Simulation summary

Na2TiCrTe4 in P2/m / TM (remark: doubtful) / density of states N(E) averaged over approximately EF ± 0.2 eV 0.372 states/eV per atom